Q: What does HSE06 give for SrMgGe (space group Pnma)?
A: The calculated E_g (direct) is 0.41 eV, the calculated band gap including spin-orbit coupling is 0.35 eV and the calculated smallest direct gap including spin–orbit coupling (SOC) is 0.35 eV.